Relaxed structures from a DFT study of the reaction AlCl3* → AlCl2* + Cl* on Al-terminated θ-CuAl2(001) precovered with 3.8 (Cp) per nm²

They can include metastable forms and reference structures, such as a clean host or a free molecule. Learned potentials proposed many of the starting structures, and made any amorphous part.

A slab (Al80C35Cu30H35), relaxed in rev-vdW-DF2 with the first 60 atoms held:
180
Lattice="13.5152 0 0 0 13.5152 0 0 0 27.5" pbc="T T F"
Al 2.275 0.068 6
Al 5.474 0.428 6
Al 13.447 2.275 6
Al 3.131 2.635 6
Al 7.681 2.771 6
Al 10.88 3.131 6
Al 5.338 4.978 6
Al 8.537 5.338 6
Al 13.087 5.474 6
Al 2.771 5.834 6
Al 10.744 7.681 6
Al 0.428 8.041 6
Al 4.978 8.177 6
Al 8.177 8.537 6
Al 2.635 10.384 6
Al 5.834 10.744 6
Al 10.384 10.88 6
Al 0.068 11.24 6
Al 8.041 13.087 6
Al 11.24 13.447 6
Cu 0 0 7.218
Cu 9.461 1.352 7.218
Cu 5.406 2.703 7.218
Cu 1.352 4.055 7.218
Cu 10.812 5.406 7.218
Cu 6.758 6.758 7.218
Cu 2.703 8.109 7.218
Cu 12.164 9.461 7.218
Cu 8.109 10.812 7.218
Cu 4.055 12.164 7.218
Al 3.987 0.924 8.435
Al 7.186 1.284 8.435
Al 11.736 1.419 8.435
Al 1.419 1.779 8.435
Al 9.393 3.627 8.435
Al 12.591 3.987 8.435
Al 3.627 4.122 8.435
Al 6.826 4.482 8.435
Al 1.284 6.33 8.435
Al 4.482 6.69 8.435
Al 9.033 6.826 8.435
Al 12.232 7.186 8.435
Al 6.69 9.033 8.435
Al 9.889 9.393 8.435
Al 0.924 9.529 8.435
Al 4.122 9.889 8.435
Al 12.096 11.736 8.435
Al 1.779 12.096 8.435
Al 6.33 12.232 8.435
Al 9.529 12.591 8.435
Cu 0 0 9.653
Cu 9.461 1.352 9.653
Cu 5.406 2.703 9.653
Cu 1.352 4.055 9.653
Cu 10.812 5.406 9.653
Cu 6.758 6.758 9.653
Cu 2.703 8.109 9.653
Cu 12.164 9.461 9.653
Cu 8.109 10.812 9.653
Cu 4.055 12.164 9.653
Al 5.471 0.443 10.787
Al 3.127 2.621 10.841
Al 5.278 4.984 10.763
Al 8.51 5.311 10.784
Al 2.753 5.833 10.793
Al 10.742 7.708 10.794
Al 8.221 8.549 10.754
Al 2.601 10.388 10.773
Al 0.088 11.232 10.823
Al 8.048 13.091 10.781
Al 11.236 13.402 10.847
Al 2.25 0.023 10.897
Al 7.647 2.734 10.882
Al 10.941 3.09 10.855
Al 13.131 5.534 10.861
Al 0.435 8.072 10.932
Al 4.958 8.225 10.904
Al 5.832 10.737 10.92
Al 10.394 10.885 10.915
Al 0 2.23 10.964
Cu 9.443 1.359 12.14
Cu 1.423 4.036 12.118
Cu 10.813 5.421 12.102
Cu 6.734 6.804 12.091
Cu 2.668 8.083 12.135
Cu 12.187 9.484 12.07
Cu 8.144 10.853 12.125
Cu 4.036 12.158 12.145
Cu 5.397 2.687 12.159
Cu 0.057 13.466 12.203
Al 3.775 0.989 13.019
Al 9.248 3.735 13.012
Al 12.58 3.972 13.013
Al 4.454 6.495 13.035
Al 9.07 6.97 13.002
Al 6.346 12.587 12.966
Al 6.746 4.554 13.068
Al 12.087 7.261 13.149
Al 11.645 1.098 13.241
Al 6.965 9.002 13.165
Al 3.818 9.95 13.217
Al 12.335 11.626 13.275
Al 1.718 6.125 13.361
Al 0.904 9.434 13.43
Al 9.964 9.495 13.363
Al 9.012 12.77 13.421
Al 1.272 1.885 13.483
Al 1.879 12.093 13.532
Al 7.306 1.617 13.556
Al 3.658 3.858 13.577
C 12.511 3.114 14.845
C 13.058 7.285 14.918
C 11.211 11.553 14.981
C 11.587 1.908 15.107
C 0.672 6.255 15.146
C 10.637 10.135 15.216
C 9.95 12.431 15.21
H 10.526 2.158 15.261
C 0.368 2.556 15.273
C 0.265 8.611 15.252
C 6.579 9.238 15.291
C 5.564 10.239 15.279
H 5.725 11.316 15.275
H 1.476 0.053 15.357
H 0.321 5.239 15.362
C 4.301 9.594 15.366
H 6.079 2.469 15.463
H 12.21 3.932 15.544
C 5.925 7.975 15.539
H 11.363 9.362 15.493
H 7.62 9.466 15.524
C 2.068 12.656 15.548
H 4.167 0.03 15.624
C 7.126 2.144 15.562
H 1.087 3.321 15.585
H 2.578 4.468 15.626
C 4.558 8.185 15.561
H 13.132 9.428 15.596
H 10.15 13.452 15.552
C 3.537 3.922 15.667
H 8.126 4.184 15.728
H 6.446 7.026 15.657
H 12.278 7.1 15.696
H 3.781 7.45 15.741
H 3.383 10.098 15.685
H 11.923 11.792 15.807
H 4.906 5.702 16.022
C 8.084 3.147 16.055
C 3.421 12.89 16.076
C 12.247 1.19 16.213
C 1.501 6.876 16.201
C 1.281 8.214 16.241
C 9.564 10.352 16.198
C 9.142 11.639 16.169
C 0.03 1.574 16.32
H 2.78 1.866 16.286
C 4.618 4.697 16.305
H 6.763 0.059 16.361
C 7.355 0.973 16.412
C 3.486 2.673 16.445
H 0.398 11.445 16.51
C 1.437 11.772 16.541
H 8.308 12.042 16.739
H 11.764 0.438 16.838
H 2.223 6.332 16.814
H 9.159 9.564 16.836
H 1.797 8.922 16.889
C 8.849 2.583 17.048
H 0.735 1.192 17.06
C 3.578 12.183 17.24
C 8.401 1.232 17.266
C 5.161 3.959 17.323
C 4.464 2.698 17.404
C 2.346 11.487 17.529
H 9.663 3.069 17.585
H 4.482 12.139 17.848
H 8.833 0.539 17.988
H 5.997 4.255 17.956
H 4.693 1.895 18.103
H 2.172 10.854 18.399
